compound & symmetry & system & functional & remark & result \\
\hline
low quartz (SiO2) & - & Sn atom occupying a Si lattice site, overall spin moment 0 μB when the defect charge is 0, 1 μB when it is -1 & r²SCAN & the same atoms are lower as another defect; one vibration describes it poorly; such values missed their lab check & Huang–Rhys factor S for relaxation in charge state 0 from the geometry of charge state -1 83; effective harmonic phonon energy of the q = 0 potential energy curve in the 0/-1 configuration coordinate diagram 21 meV; Huang–Rhys factor S for relaxation in charge state -1 from the geometry of charge state 0 46; effective harmonic phonon energy of the q = -1 potential energy curve in the 0/-1 configuration coordinate diagram 26 meV; FWHM at 0 K of the luminescence from hole capture by a centre of charge -1 0.62 eV \\
monoclinic HfO2 & P2_1/c, #14 & complex of a C atom occupying an O lattice site and interstitial H, O site type: 3 × Hf at mean 2.08 Å, spin polarization 0 μB at q = +1 and 1 μB at q = 0 & r²SCAN & it has rearranged away from the named sites; a lower electronic state was found; one charge is never the lowest (negative U); one vibration describes it poorly; such values missed their lab check & Huang–Rhys factor S for relaxation in charge state +1 from the geometry of charge state 0 28; effective harmonic phonon energy of the q = +1 potential energy curve in the +1/0 configuration coordinate diagram 68 meV; effective harmonic phonon energy of the q = 0 potential energy curve in the +1/0 configuration coordinate diagram 48 meV \\
β-Si3N4 & P6_3/m, #176 & complex of a N-site vacancy and a Si-site vacancy, N sublattice position coordinated by 3 Si atoms, mean separation 1.74 Å, total spin magnetization 0 μB (charge state -1), 1 μB (charge state -2), metastable state of the -2 defect & HISS & a lower electronic state was found; one charge is never the lowest (negative U); one vibration describes it poorly; such values missed their lab check & Huang–Rhys factor S for relaxation in charge state -1 from the geometry of charge state -2 30; effective harmonic phonon energy of the q = -1 potential energy curve in the -1/-2 configuration coordinate diagram 98 meV; Huang–Rhys factor S for relaxation in charge state -2 from the geometry of charge state -1 100; effective harmonic phonon energy of the q = -2 potential energy curve in the -1/-2 configuration coordinate diagram 32 meV \\